| compound | symmetry | case | theory | result |
|---|---|---|---|---|
| Al1 As2 Ga2 P1 | No. 156 | +1.5% biaxial strain in the (11-20) plane, other dimensions held | r2SCAN meta-GGA | lowest zone-centre optic mode frequency (negative when imaginary) 61.88 cm^-1 |
| CoAl2O4 (cobalt(II) aluminate) | No. 227 | - | DFT (PBEsol) | lowest zone-centre optic mode frequency (negative when imaginary) 188.7 cm^-1 |
| MoAg | P-6m2 | - | MACE-MPA-0 (machine-learned potential) | lowest zone-centre optic mode frequency (negative when imaginary) 68.71 cm^-1 |
| VS2 (vanadium(IV) sulfide) | - | freestanding sheet | DFT-LDA | lowest zone-centre optic mode frequency (negative when imaginary) 251.4 cm^-1 |
| LaLiOS | P4/nmm | - | DFT (PBE) | lowest zone-centre optic mode frequency (negative when imaginary) 74.83 cm^-1; ⟨ε_∞⟩ 5.171; long-wavelength refractive index n_∞ averaged over polarisation directions 2.274; n_e − n_o -0.080 |
| Ga1 O3 Y1 | No. 12 | - | DFT (PBEsol) | lowest zone-centre optic mode frequency (negative when imaginary) -48.16 cm^-1; ⟨ε_∞⟩ 4.288; long-wavelength refractive index n_∞ averaged over polarisation directions 2.071 |
| Si2 Sn1 | No. 119 | +0.8% biaxial strain in the (110) plane | DFT-LDA | lowest zone-centre optic mode frequency (negative when imaginary) 68.75 cm^-1 |
| WB4 (tungsten tetraboride) | No. 71 | -1.5% biaxial strain in the (001) plane | DFT (PBEsol) | lowest zone-centre optic mode frequency (negative when imaginary) 343.1 cm^-1 |
| Fe2 Mn1 | No. 139 | - | MACE-MPA-0 (machine-learned potential) | lowest zone-centre optic mode frequency (negative when imaginary) 88.61 cm^-1 |
| Ge7 Si1 | No. 215 | -2% biaxial strain in the (110) plane | DFT (PBEsol) | lowest zone-centre optic mode frequency (negative when imaginary) 64.56 cm^-1 |
| Bi2 Li1 O7 Sc1 | No. 5 | - | DFT (PBE) | lowest zone-centre optic mode frequency (negative when imaginary) 62.09 cm^-1 |
| H2 K1 O3 P1 S1 | No. 8 | +1% biaxial strain in the (100) plane | DFT (PBEsol) | lowest zone-centre optic mode frequency (negative when imaginary) 79.21 cm^-1; ⟨ε_∞⟩ 2.778; long-wavelength refractive index n_∞ averaged over polarisation directions 1.667 |
| Ce1 O1 S1 | No. 216 | - | DFT (PBEsol) | lowest zone-centre optic mode frequency (negative when imaginary) 137.4 cm^-1 |
| Mo1 O6 W1 | No. 99 | at 4.5 GPa | SevenNet-0 (machine-learned potential) | lowest zone-centre optic mode frequency (negative when imaginary) -91.26 cm^-1 |
| Al4PAs2Sb | P3m1 | on the lattice of Ga4PAs2Sb | GFN1-xTB (tight binding) | lowest zone-centre optic mode frequency (negative when imaginary) 27.79 cm^-1 |
| NiRu3Al3 | Cm | - | PET-OMat-S (machine-learned potential) | lowest zone-centre optic mode frequency (negative when imaginary) 116.5 cm^-1 |
| C (carbon) | No. 166 | - | DFT-LDA | lowest zone-centre optic mode frequency (negative when imaginary) 18.24 cm^-1 |
| rhombohedral elemental bismuth | - | - | vdW-DF | lowest zone-centre optic mode frequency (negative when imaginary) 90.07 cm^-1 |
| Mo1 Se4 W1 | No. 51 | +3% biaxial strain in the (100) plane, other dimensions held | PBE+D3(BJ) | lowest zone-centre optic mode frequency (negative when imaginary) 23.86 cm^-1; ⟨ε_∞⟩ 13.85; long-wavelength refractive index n_∞ averaged over polarisation directions 3.722 |
| Ba2Zr2Ge3O12 | R-3 | - | PET-OMat-S (machine-learned potential) | lowest zone-centre optic mode frequency (negative when imaginary) 69.74 cm^-1 |
| S (elemental sulfur) | No. 152 | - | DFT (PBE) | lowest zone-centre optic mode frequency (negative when imaginary) 47.71 cm^-1 |
| As1 P1 Se3 | No. 12 | - | PBE+D3(BJ) | lowest zone-centre optic mode frequency (negative when imaginary) 57.06 cm^-1 |
| ZnHgSeTe | R3m | - | DFT (PBE) | lowest zone-centre optic mode frequency (negative when imaginary) 27.40 cm^-1 |
| Al2 As1 P1 | No. 160 | - | PET-OMat-S (machine-learned potential) | lowest zone-centre optic mode frequency (negative when imaginary) 86.56 cm^-1 |